Task: estimate the r²SCAN result for Zn<sub>16</sub>O<sub>19</sub>H<sub>15</sub>F<sub>13</sub> in P1.
Answer: bulk modulus B 108 GPa